Simulation summary

low-density a-InGaZnO₄ model with ρ = 5.53 g·cm⁻³, Zn atom (neighbours O at 1.92, 2.03 and 2.06 Å; H at 1.66 Å; nearest metal Ga at 2.94 Å; 1.66 Å from the defect) at an O vacancy holding one H (charge +1; as H on metal; the missing O was bonded to 1 Ga and 2 Zn; nearest metals Ga at 1.7 Å, Zn at 2.0 Å, Ga at 3.0 Å, Zn at 3.1 Å and Ga at 3.7 Å) by r²SCAN (remark: such values missed their lab check; a learned potential made the glass) → QCC C_Q for Zn-67 -19.3 MHz, asymmetry ηQ of the quadrupole coupling tensor 0.50